RPBE//r²SCAN+rVV10 predicts that the reaction C2H2(g) → C2H2* (addition to dangling bonds; one C atom bonds to each site) at two neighbouring rebonded atoms at a step's foot (bare Si and bare Si) on otherwise H-terminated Si(001)-(2×1) with rebonded SB steps (4.73 nm² supercell) (remark: not checked against measurements; one of the step's bonds has already formed) has an E_ads before reaction (negative = bound) of -0.56 eV.